First-principles data

## PuNaKCl6 [Cm], +3% equibiaxial strain in (001)
DFT-PBEsol results
net magnetic moment μ: 0.44 μ_B/atom

## Ho2CN2O2 [P-3m1], 20 GPa
PBEsol+SOC results
net magnetic moment μ: 1.11 μ_B/atom

## NbCoNiAl [F-43m], -1.5% biaxial strain in the (001) plane
SOGGA11 results
net magnetic moment μ: 0.20 μ_B/atom

## CoLaBa2O6 [Fm-3m]
BEEF-vdW results
net magnetic moment μ: 0.20 μ_B/atom